Computed values

aqueous-phase Si–Si bond scission by water (aided by H$_{3}$PO$_{4}$) in the Si(SiH$_{3}$)F$_{2}$-SiH$_{3}$ cluster model of Si, 3 additional explicit water molecules, 1 M etchant, associative mechanism; ωB97M-V/SMD//B3LYP-D4 (remark: this method missed its lab check; the change with temperature is unreliable); Δ‡G at 80 °C (greatest increase from the reactants or any preceding local minimum) 95.8 kJ/mol; log10 k (Eyring, per bond, k in s⁻¹, 80 °C, 1 M etchant) -1.3; Δ‡G at 160 °C (greatest increase from the reactants or any preceding local minimum) 111.3 kJ/mol; log10 k (Eyring, per bond, k in s⁻¹, 160 °C, 1 M etchant) -0.5
the aqueous cleavage of the Si-N bond of Si(NH2)3-NH2 (a cluster model of silicon nitride) by H2PO4⁻, 3 further explicit waters, etchant at 1 mol/L, associative path; ωB97M-V/SMD//B3LYP-D4 (remark: this method missed its lab check; the change with temperature is unreliable; ωB97M-V's Si-N barriers are far below those from measured etch rates); Δ‡G at 80 °C (greatest increase from the reactants or any preceding local minimum) 41.6 kJ/mol; log10 k (Eyring, per bond, k in s⁻¹, 80 °C, 1 M etchant) 6.7; Δ‡G at 160 °C (greatest increase from the reactants or any preceding local minimum) 56.9 kJ/mol; log10 k (Eyring, per bond, k in s⁻¹, 160 °C, 1 M etchant) 6.1